Simulation summary

1. Hg2MgS2Se [C2]: r2SCAN+rVV10 average distance from the Mg site to its 4 nearest neighbors 2.501 Å
2. Ag2MgSiS2Se2 [C2]: r2SCAN average distance from the Mg site to its 4 nearest neighbors 2.541 Å
3. PbSnMgSe3 [P21/m]: HSE06 average distance from the Mg site to its 4 nearest neighbors 2.578 Å